| formula | space group | theory | remark | enthalpy of mixing ΔH_mix from the Pnma end members ScPb and ZrPb [meV per atom] |
|---|---|---|---|---|
| Zr₇ScPb₈ | Cm, no. 8 | HSE06 | doubtful: it includes the strain energy of another functional's geometry | -1.659 |
| Zr₅Sc₃Pb₈ | Cm, no. 8 | SCAN | doubtful: it includes the strain energy of another functional's geometry | -5.674 |